Calculated properties

HSE06 gives La3VO6 (space group Cmc21) a volume of 15.9 Å³ per atom. r2SCAN predicts that the (101) VW$_4$Ge$_3$ surface (space group I4/mcm, No. 140) has a work function of 4.47 eV. PBE0 predicts that Ba$_4$O(O$_2$)$_3$ (space group P4mm, No. 99) has a calculated least direct gap of 4.41 eV, a density of 5.60 g/cm³ and an energy above competing phases of 0 meV/atom. r2SCAN predicts that the (110) TaW$_2$Mo$_2$ surface (space group I4/mmm, No. 139) has a surface energy of 3.24 J/m².